r2SCAN gives tetragonal NiCuSi4 (P4/mmm) a formation energy of -0.03 eV/atom.

r2SCAN+rVV10 gives the (0001) facet of nevskite (BiSe) (P-3m1) a specific surface energy of 0.15 J m-2.

r2SCAN predicts that tetragonal (NH4)4NbW3O12 (I-4m2) has a theoretical band gap of 0.00 eV.

r2SCAN+U predicts that triclinic Hf3V4O16 (P-1) (no spin) has a formation energy of -2.90 eV/atom.

r2SCAN gives monoclinic Ca2InGa2GeSi2O12F (P2_1/m) a m*_DOS,e of 0.43 m_0, a hole density-of-states effective mass of 5.80 m_0, a minimum interband spacing to the next-higher band over near-edge electron states of 1.59 eV, an electron effective mass in the lightest direction of 0.39 m_0, a largest principal value of the conduction-band effective mass tensor of 0.50 m_0 and a splitting between the spin-up and spin-down conduction band minima of 0.00 eV.

rev-vdW-DF2 gives rhombohedral PbSb2Te4 (R-3m) an average volume per atom of 33.0 Å^3/atom.

r2SCAN predicts that Y5Ge6 (Cmmm) has a hyperbolic bandwidth of 0.00 eV, a metric chroma (C*) of 3, a CIE L* of 73, an a* (+ red, − green) of 2, a b* value of -2 and a lowest principal plasma energy of 1.93 eV.

r2SCAN with the gap of HSE06, with independent particles gives orthorhombic ThHfSnO6 (Pna2_1) (gap: HSE06) a largest principal value of the long-wavelength refractive index n_∞ of 2.01 and a single-oscillator energy E_0 of 10.2 eV.

linear response in r2SCAN gives orthorhombic Zr4Nb4Ni (Cmc2_1) an electron-phonon coupling constant λ of 1.06.

r2SCAN, of the electrons alone, at long wavelengths predicts that β-GaN has a linear birefringence of 0.000 and a refractive index (RI) of 2.346. In the lab, GaN (F-43m) shows a refractive index of 2.398 (cubic, at 589 nm).

r2SCAN predicts that tetragonal NbMoGeSi3 (P4mm) has a ρ_calc of 6.66 g/cm3, a decomposition energy (negative if stable) of 86 meV/atom, an E_coh per atom of 5.36 eV/atom and a density of states at the Fermi energy of 0.21 per eV per atom.

linear response in r2SCAN gives tetragonal TiNb4Al (P4/mmm) (spin-orbit: if heavy) a λ_ep (r2SCAN, with any SOC correction) of 0.91.

DD-r2SCANH with spin-orbit coupling gives chalcopyrite MgGeP2 a theoretical band gap of 2.25 eV. Experimentally, MgGeP2 (sphalerite, F-43m) has a band gap of 2.0 eV.

r2SCAN gives a (001)-oriented orthorhombic La2LuYTi4O10S4 surface (Amm2) a specific surface energy of 0.31 J m-2.

r2SCAN with the coupling to phonons predicts that cubic ThTl3 (Pm-3m) has an electronic specific heat coefficient γ calculated with r2SCAN of 7.62 mJ/(mol K²).

r2SCAN+rVV10 gives the (100) surface of SrThAs2 (Fd-3m) a specific surface energy of 0.77 J m-2.